Simulation summary

compound, functional, Ag-I bond length (central atom to ligand) [Å], intrinsic atomic orbital charge on the central Ag [e], QTAIM atomic charge q(Ag) at the central atom [e]
gaseous AgI, PBE0-D3(BJ), 2.561, 0.50, 0.39